| Crystal | Symmetry | Case | Method | Ionization energy [eV] | observed |
|---|---|---|---|---|---|
| CuSb2F12 | P-1 | (001) surface, ending in F over F and SbF, from the bulk band edges | HSE06 hybrid DFT | 11.4 | - |
| orthorhombic Gd2NCl3(110) slab | Pbcn, orthorhombic | top layer half a layer of Cl, then Cl, pattern: 1 of 2 that end so, from the bulk band edges | HSE06 hybrid DFT | 6.9 | - |
| tetragonal VZrBa2O6(110) slab | I4/mmm, tetragonal | top layer Ba2O2, then ZrVO4, from the bulk band edges | HSE06 hybrid DFT | 3.2 | - |
| tetragonal SrCu2B2O6(001) slab | I4/mcm, tetragonal | top layer half a layer of Sr, then Cu2B2O6, from the bulk band edges | HSE06 hybrid DFT | 4.3 | - |
| hexagonal Ba5As3(10-11) slab | P6_3/mcm, hexagonal | top layer BaAs, then Ba, from the bulk band edges | HSE06 hybrid DFT | 2.7 | - |
| La3Gd5O12 | I212121 | (011) surface, ending in O over GdO2 and 2 La, from the bulk band edges | r2SCAN meta-GGA | 4.5 | - |
| LTO NiLa2O4(001) slab | - | top layer half a layer of O, then O, from the bulk band edges | r²SCAN+U | 5.0 | - |
| chalcopyrite CuBSe2(101) slab | - | top layer Cu, then Se, from the bulk band edges | r2SCAN meta-GGA | 4.7 | - |
| tetragonal SnPb3Te4(111) slab | P4/mmm, tetragonal | top layer half a layer of SnTe, then PbTe, from the bulk band edges | r²SCAN+rVV10 | 4.3 | - |
| HfO2 | P42/nmc | (001) surface, ending in O over Hf, from the bulk band edges | r2SCAN meta-GGA | 8.3 | - |
| trigonal PtCaF6(10-12) slab | P-31c, trigonal | top layer 2 F, then 2 F, from the bulk band edges | HSE06 hybrid DFT | 9.9 | - |
| triclinic VAgP2Se6(001) slab | P1, triclinic | top layer 3 Se, then P, from the bulk band edges | r²SCAN+rVV10 | 5.5 | - |
| rhombohedral ZnCd4Se5(01-120) slab | R3m, rhombohedral | top layer ZnCd4Se5, then ZnCd4Se5, from the bulk band edges | r²SCAN+rVV10 | 6.0 | - |
| orthorhombic Rb2BiMoO8P(101) slab | Ibca, orthorhombic | top layer half a layer of O, then O, half a layer of O and Rb, from the bulk band edges | r2SCAN meta-GGA | 6.7 | - |
| trigonal MnTlAs3S6(10-10) slab | P31c, trigonal | top layer half a layer of S, then S, As, Tl, As, S, 2 S, As, S, 2 Mn, S, As, 2 S, S, As, Tl, As, S, 2 S and S, from the bulk band edges | HSE06 hybrid DFT | 6.0 | - |
| orthorhombic InLa3O6(010) slab | Cmc2_1, orthorhombic | top layer 2 O, then O and 3 La, from the bulk band edges | r2SCAN meta-GGA | 6.1 | - |
| rhombohedral In4CdP4Se(01-120) slab | R3m, rhombohedral | top layer In4CdP4Se, then In4CdP4Se, from the bulk band edges | r²SCAN+rVV10 | 5.4 | - |
| rhombohedral LiSbS2(4-1-32) slab | R-3, rhombohedral | top layer half a layer of Li6Sb6S10, then S, from the bulk band edges | r2SCAN meta-GGA | 5.9 | - |
| tetragonal Ga3Ir(001) slab | P4_2/mnm, tetragonal | top layer half a layer of Ga, then IrGa, from the bulk band edges | r2SCAN meta-GGA | 4.1 | - |
| orthorhombic LaRbF4(101) slab | Pnma, orthorhombic | top layer Rb, then F and F, from the bulk band edges | r2SCAN meta-GGA | 7.4 | - |
| triclinic Zr4YO9(10-1) slab | P1, triclinic | top layer 4 O, then Zr, from the bulk band edges | r2SCAN meta-GGA | 3.0 | - |
| orthorhombic Ba4TeSe2S(110) slab | Imma, orthorhombic | top layer Ba4TeSe2S, then Ba4TeSe2S, from the bulk band edges | r²SCAN+rVV10 | 4.6 | - |
| hexagonal MgNH(11-20) slab | P6/m, hexagonal | top layer 2 H, then MgNH, from the bulk band edges | HSE06 hybrid DFT | 5.5 | - |
| monoclinic ZrBaGeO5(130) slab | C2/c, monoclinic | top layer 2 O, then O, from the bulk band edges | HSE06 hybrid DFT | 7.5 | - |
| tetragonal TiHfO4(112) slab | I4_1/a, tetragonal | top layer O, then 2 O, from the bulk band edges | HSE06 hybrid DFT | 7.9 | - |
| CdS | R3m | (10-14) surface, ending in Cd over Cd and S, from the bulk band edges | HSE06 hybrid DFT | 6.1 | CdS (P63mc): ionisation energy 7.21 eV |
| KYGeS4 | P21 | (10-4) surface, ending in K (out of K2Y2) over S, half a plane of K2Y2, Ge, 3 S, S, 3 S, Ge, KY2 (out of K2Y2) and Ge, from the bulk band edges | HSE06 hybrid DFT | 4.6 | - |
| Cu2HgSiSe4 | I-42m | (112) surface, ending in Se over Cu2HgSi, from the bulk band edges | r2SCAN meta-GGA | 6.0 | - |
| UP2S7 | Fddd | (111) surface, ending in 2 S over S, from the bulk band edges | r²SCAN+rVV10 | 6.1 | - |
| half-Heusler NbRuSb | F-43m | (111) surface, ending in Nb over Ru, from the bulk band edges | r2SCAN meta-GGA | 3.7 | - |
| monoclinic MnNa2GeO4(011) slab | Pc, monoclinic | top layer half a layer of Na, then Na and O, from the bulk band edges | HSE06 hybrid DFT | 4.8 | - |
| monoclinic SbPO4(010) slab | P2_1/m, monoclinic | top layer O, then SbPO2, from the bulk band edges | HSE06 hybrid DFT | 8.8 | - |